Calculations on a nanosheet of CrPI with DFT-LDA yield an average DOS within approximately ±0.2 eV of the Fermi level of 0.745 states/eV per atom, a degree of spin polarisation around EF of 63.03 % and a highest spin magnetic moment among all atomic sites of 1.908 μB. Calculations on a nanosheet of TaS₂ (tantalum disulfide) (2L, θ = 180°, S-over-hollow registry) with LDA (VWN) yield an average DOS within approximately ±0.2 eV of the Fermi level of 0.746 states/eV per atom. With PBE+D3(BJ), we obtain for a nanosheet of TiSSe an average DOS within approximately ±0.2 eV of the Fermi level of 0.259 states/eV per atom. With rSCAN, we obtain for a nanosheet of GeBiSbSe₄ (bilayer, 180° twist, Se on top of Bi) an average DOS within approximately ±0.2 eV of the Fermi level of 0.048 states/eV per atom. Calculations on a nanosheet of SiTe₂ (silicon ditelluride) (parallel-stacked bilayer, Te on top of Si) with DFT-LDA yield an average DOS within approximately ±0.2 eV of the Fermi level of 0.459 states/eV per atom. With DFT-LDA, we obtain for a nanosheet of PtTe an average DOS within approximately ±0.2 eV of the Fermi level of 0.627 states/eV per atom. With DFT (PBE), we obtain for a nanosheet of NbOS an average DOS within approximately ±0.2 eV of the Fermi level of 1.193 states/eV per atom. Calculations on a nanosheet of CoTe₂ (cobalt ditelluride) (bilayer, 180° twist, Te on top of Co) with DFT (PBEsol) yield an average DOS within approximately ±0.2 eV of the Fermi level of 0.675 states/eV per atom. Calculations on a nanosheet of FeBr₂ (iron(II) bromide) (bilayer, parallel stacking, Br over Br) with DFT-LDA yield an average DOS within approximately ±0.2 eV of the Fermi level of 1.240 states/eV per atom, a degree of spin polarisation around EF of -100 % and a highest spin magnetic moment among all atomic sites of 3.330 μB. Calculations on a nanosheet of ZrCl (zirconium monochloride) (bilayer, parallel stacking, Cl over Cl) with PBE+D2 (remark: doubtful) yield an average DOS within approximately ±0.2 eV of the Fermi level of 0.244 states/eV per atom. With LDA+SOC, we obtain for a nanosheet of ZrSeTe (bilayer, one layer rotated by 180°, Se directly above Se) an average DOS within approximately ±0.2 eV of the Fermi level of 0.289 states/eV per atom. With DFT-LDA, we obtain for a nanosheet of VS₂ (vanadium disulfide) an average DOS within approximately ±0.2 eV of the Fermi level of 0.908 states/eV per atom and a highest spin magnetic moment among all atomic sites of 0.006 μB. With r²SCAN+D3(BJ), we obtain for a nanosheet of TiSe₂ (titanium diselenide) (parallel-stacked bilayer, Se on top of Ti) an average DOS within approximately ±0.2 eV of the Fermi level of 0.234 states/eV per atom and a bilayer E_bind per unit area of 0.357 J/m^2. Calculations on a nanosheet of CuAl₂S₄ (bilayer, parallel stacking, S over S) with PBE+D3(BJ) yield an average DOS within approximately ±0.2 eV of the Fermi level of 0.298 states/eV per atom and a bilayer E_bind per unit area of 0.542 J/m^2. With DFT-LDA, we obtain for a nanosheet of PtNiSe₂ (parallel-stacked bilayer, Se on top of Ni) an average DOS within approximately ±0.2 eV of the Fermi level of 0.637 states/eV per atom. Calculations on a nanosheet of HfSTe (bilayer, 180° twist, S on top of Hf) with DFT (PBE) yield an average DOS within approximately ±0.2 eV of the Fermi level of 0.292 states/eV per atom. Calculations on a nanosheet of SnSTe with r²SCAN+rVV10 yield an average DOS within approximately ±0.2 eV of the Fermi level of 0.295 states/eV per atom. Calculations on a nanosheet of NbS₂ (niobium disulfide) with DFT (PBE) yield an average DOS within approximately ±0.2 eV of the Fermi level of 0.850 states/eV per atom. Calculations on a nanosheet of VAsBr (bilayer, 180° twist, As on top of V) with DFT-LDA yield an average DOS within approximately ±0.2 eV of the Fermi level of 0.967 states/eV per atom, a degree of spin polarisation around EF of -13.83 % and a highest spin magnetic moment among all atomic sites of 0.510 μB. With PBE+D3(BJ), we obtain for a nanosheet of PtClBr (parallel-stacked bilayer, Br on top of Cl) an average DOS within approximately ±0.2 eV of the Fermi level of 2.010 states/eV per atom and a bilayer E_bind per unit area of 0.235 J/m^2.